## AgRaLiAs2 (space group I-4m2), (100) surface plane, film 9.2 angstroms in thickness
HISS results
remark: doubtful
calculated energy band gap: 0.4 eV

## ZnNiHf2N (space group P4/nmm), (100) surface plane, film 6.8 angstroms in thickness
HSE12 results
calculated energy band gap: 0.0 eV

## AgPd12Mg3 (space group P4/mmm), neutral hydrogen in an interstitial position, cell size N_atoms = 32
r2SCAN results
density of states within about 0.4 eV of the Fermi energy: 0.788 states/eV per atom

## NiRhYB2C (space group I-4m2), neutral rhodium on the nickel site, 30-atom supercell, referenced to the pure elements
PBEsol results
formation enthalpy: 0.1 eV